Simulation summary

## TlRb<sub>2</sub>I<sub>3</sub> in Immm, ε<sub>biax</sub> = -1.5% in the (001) plane
evGW0@r²SCAN results
calculated band gap: 5.61 eV

## MgNaSb in F-43m
DFT (r2SCAN) results
calculated band gap: 1.72 eV

## ordered Zr<sub>0.75</sub>Ti<sub>0.25</sub>O<sub>2</sub> in P-43m, ε<sub>biax</sub> = -1.6% in the (001) plane
DFT (r2SCAN) results
calculated band gap: 3.88 eV

## BiNaSSe in R3m
M06-2X results
calculated band gap: 4.42 eV